Calculated properties

trigonal Hg3GeS2F6 (P-3m1, #164) | r²SCAN+rVV10 | S 3p electron count per atom (filled states): 4.6 | S 3p-band center vs. VBM (occupied states): -1.64 eV | F 2p electron count per atom (filled states): 5.7 | F 2p-band center vs. VBM (occupied states): -1.83 eV
Ta3ReRu (P4/mmm) | r2SCAN | local magnetic moment on Ru: 0.31 Bohr magnetons
CoCuO2 delafossite | r²SCAN+U | m_e* (∥ ab): 0.92 m_e | effective electron mass in the c direction: 0.74 m_e
orthorhombic AuCoTi3 (Cmcm, #63) | r2SCAN | second-order elastic constant C44: 71.6 GPa | second-order elastic constant C55: 86.0 GPa | second-order elastic constant C66: 67.5 GPa
V2Rh3Pt3 (Pmmm) | r2SCAN | net magnetic moment μ: 0.14 μB per atom
orthorhombic Mg3Sr2 (Fdd2, #43) | r2SCAN | plasma frequency: 3.27 eV | RMS Fermi velocity: 4.35 ×10⁵ m/s | λ × ρ_0: 21.9 ×10⁻¹⁶ Ω m² | lowest Drude plasma frequency: 2.71 eV | largest principal plasma frequency: 3.59 eV | electrical resistivity times electron mean free path (ρ·λ) for transport along the best axis: 18.8 ×10⁻¹⁶ Ω m²
Ti2Co3Zn (P4/mmm) | r2SCAN | DOS at the Fermi level: 0.58 per eV per atom
tetragonal Zn3AgPd2 (P4/mmm, #123) | r2SCAN | rigidity modulus: 33.8 GPa | elastic modulus: 93.5 GPa | lateral contraction ratio ν: 0.38 | calculated density: 9.88 g/cm³ | bulk modulus −V(∂P/∂V): 134 GPa | universal elastic anisotropy (A_U): 7.2
rhombohedral SnInCl3 (R3c, #161) | r²SCAN+rVV10 | shortest Sn–Cl distance: 2.61 angstrom | shortest In–Cl distance: 3.07 angstrom
tetragonal Ga9Hf2Sc (P4/mmm, #123) | r2SCAN | theoretical fundamental gap including spin–orbit effects: 0.00 eV
K2CoV2O7 (P-421m) | r²SCAN+U | local magnetic moment on Co: 2.50 Bohr magnetons
ScPt2Zn2Ga2 (R-3m) | r2SCAN | real permittivity ε′ at 633 nm: -0.44 | optical dielectric constant (imaginary part, 633 nm): 17